Simulation summary

Crystal	Space group	Case	Method	Computed electronic band gap [eV]	expt.
trigonal CdCl6Pb2	#162	-	rev-vdW-DF2	3.09	-
orthorhombic CCr2N3Zr2	#44	-	DFT (PBEsol)	0.00	-
Li2SnF6	P321	-	GAM	5.68	-
rocksalt GaN	#225	+1.5% (110) biaxial strain, out-of-plane dimension fixed	HSE06 hybrid DFT	1.62	unstrained GaN (hexagonal, P63mc): band gap 3.5 eV (0 K)
rhombohedral ordered Sn0.5Ge0.5Sc2S4	#160	with the lattice vectors of SnGeSc4Se8	DFT-LDA	1.24	-
tetragonal Bi5InSr2	#139	with the lattice vectors of Ca2InBi5	HSE06 hybrid DFT	0.00	-
triclinic Ba7Li2O40P12Sn2	#2	-	MS-PBEl	4.56	-
tetragonal BiCoRh2	#139	parallel spin configuration	HSE12s	0.00	-